Simulation summary

r2SCAN molecular dynamics gives one impact of a neutral 75 eV Ar atom on Si(100)-(2×1), with one F on each dimer atom (incident along the normal, aimed at a point 0.1 Å from the middle of the widest gap between the top atoms, on a line that passes 1.89 Å from Si 1.2 Å below the top and 0.15 Å from Si 2.5 Å below the top, slab at 0 K) (remark: one trajectory, not a mean) a distance of closest approach between the projectile and any F atom of 2.70 Å, a distance of closest approach between the projectile and any Si atom of 1.27 Å, a highest recoil energy among the slab's silicon atoms of 60.13 eV and a highest recoil energy among the slab's fluorine atoms of 0.18 eV.
ωB97M-V/SMD//B3LYP-D4 gives the solution-phase reaction S(O)2(OH)(OOH) + SiH(GeH3)3 → H2SO4 + SiH(GeH3)2(OGeH3) (solvent: water) (undissociated molecules at 1 mol/L in pure water, no explicit solvent) (remark: checked against only a few measurements) a Gibbs free energy change for the reaction at 25 °C of -430.3 kJ/mol and a ΔE_elec of reaction of -433.3 kJ/mol.
DFT (r2SCAN) gives a pair made of a substitutional Sr impurity at the La site and a vacancy on the O sublattice in rhombohedral lanthanum aluminum oxide [R-3c] (charge +1) a mean Bader charge on 2 O atoms at 2.3 Å from the defect centre of -1.58 e, a mean Bader charge on 2 O atoms at 2.4 Å from the defect centre of -1.58 e, a mean Bader charge on 2 Al atoms at 2.6 Å from the defect centre of 2.48 e, a Bader effective charge of an individual O atom at a distance of 2.9 Å from the defect center of -1.56 e, a mean Bader charge on 4 O atoms at 3.4 Å from the defect centre of -1.56 e and a mean Bader charge on 4 O atoms at 3.5 Å from the defect centre of -1.56 e.
PBEsol (partly with r2SCAN force constants) + T-matrix and Boltzmann transport gives a substitutional Pd impurity at the Zn site in zinc monoxide (charge +1, 3 unpaired electrons, no free-carrier scattering, 1e20 defects/cm³) (remark: the same calculation in r2SCAN missed its lab check on dopants that give free carriers; the defect's scattering is probably a little low; leaves out scattering by the defect's spin or reorientation; the longest shear waves are probably too slow) a mean phonon-defect scattering rate τ⁻¹ at 0.5 THz from the force-constant perturbation V_K alone of 0.032 ns⁻¹ and a mean phonon-defect scattering rate τ⁻¹ at 1 THz from the force-constant perturbation V_K alone of 0.51 ns⁻¹.
hybrid DFT (HSE06) gives Cl_O in amorphous Ga-Zn oxide (Ga:Zn = 1:2) (at an O site originally bonded to Ga at 1.85 Å, Zn at 2.01 Å, Zn at 2.01 Å, Zn at 2.10 Å) (remark: a learned potential made the glass; not checked against measurements; one site in one model; one of its charges may have a lower form; may include the glass's own relaxation; the ion has left its site, so it's more like an interstitial near a neutral vacancy; includes a lasting rearrangement of the glass) a trap depth E_c − E_t (1+/1−) of -0.07 eV.
hybrid DFT (HSE06) gives Sr on Hf's site next to Ta on Hf's site in monoclinic HfO2 [P21/c] (in its lowest form at each charge) (remark: the supercell may bias an open shell's anisotropy; not checked against measurements) an E_f(strained) − E_f(unstrained) for q = -2 at E_F = E_VBM, hydrostatic ΔV/V_0 = -1.5% of 239 meV, an E_f(strained) − E_f(unstrained) for q = -2 at E_F = E_VBM, hydrostatic ΔV/V_0 = +1.5% of -224 meV, a strain-induced shift in formation energy under -2% in-plane biaxial strain on (001), q = -2, E_F = E_VBM of 617 meV, a strain-induced shift in formation energy under +2% in-plane biaxial strain on (001), q = -2, E_F = E_VBM of -543 meV, a formation energy relative to the unstrained crystal at -1% strain under [100] uniaxial stress, charge -2, Fermi energy at the valence band edge of 149 meV and a formation energy relative to the unstrained crystal at +1% strain under [100] uniaxial stress, charge -2, Fermi energy at the valence band edge of -155 meV.
DFT (r2SCAN) gives a Zn atom (bonded to 4 O; 3.38 Å from the defect) at interstitial H (charge -1; as a hydroxyl; nearest metals Ga at 2.4 Å, Ga at 2.7 Å, Ga at 2.7 Å, In at 2.7 Å and In at 2.8 Å) in amorphous In-Ga-Zn oxide (In:Ga:Zn = 1:3:2) (remark: not checked against measurements; a learned potential made the glass; metals trap two of the electrons, and in HSE06 such forms are almost never as stable as charge +1; without the cell's charged background, about 0.2 eV higher per unit of positive charge; with the core hole its sign may differ) a Zn 1s binding energy shift without final-state effects, relative to the Zn average in the defect-free film of 0.21 eV and a change in the atom's initial-state Zn 1s binding energy on introducing the defect of -0.02 eV.
r2SCAN on r2SCAN+rVV10 geometries gives a C atom (bonded to 3 H and N; one of 2 alike) of intact adsorbed AlH3(NEtMe2) on Cu(111) (clean surface) (coverage 1.14 per nm²) (remark: at best metastable, as a reacted form is lower) a Bader effective charge of carbon in the ground state of 0.34 e.
LDA + Kubo-Greenwood on PBEsol geometries gives randomly placed interstitial B atoms in cubic scandium trialuminide [Pm-3m] (2.9 per 100 lattice sites, atoms at rest, averaged over directions) (remark: not checked against measurements) an electrical resistivity in the T → 0 limit of 25.9 micro-ohm cm and a residual resistivity per unit defect concentration of 9.0 μΩ cm per % of sites.
RPBE//r2SCAN+rVV10 gives the reaction O-H* + O-TiBr3* → (O)2TiBr2* + HBr (later ligand exchange; following O-H* + TiBr4 → O-TiBr3* + HBr; the grafted Ti is bonded to one O and one OH of the surface) on anatase TiO2(001) surface hydroxylated with 4.7 singly coordinated (terminal) OH per nm² (1.28 nm² cell) (remark: r2SCAN+rVV10 missed its lab check on barriers) an E_act of 0.34 eV and a reverse barrier from the adsorbed products of 0.36 eV.
r2SCAN-D4//ωB97X-D3(BJ) gives the homogeneous gas reaction in which MoH(O)2Br and AlH3 swap ligands to yield MoH2(O)2 and AlH2Br (remark: not checked against measurements) a relative enthalpy ΔH of the singlet TS in step 1 of 2 at 298 K (separated reactants as zero) of -97.9 kJ/mol.
LAK on r2SCAN geometries predicts that an O atom (bonded to 2 Ga and 1 Zn; 2.89 Å from the defect) at interstitial H (charge -1; as H on metal; nearest metals Ga at 1.6 Å, Ga at 2.5 Å, Zn at 2.7 Å, Ga at 2.8 Å and Zn at 3.0 Å) in amorphous Ga-Zn-O with Ga:Zn = 1:1 (remark: such values missed their lab check; a learned potential made the glass; usually not the lowest form at this charge; includes a lasting rearrangement of the glass) has a C_Q(¹⁷O) of 4.97 MHz.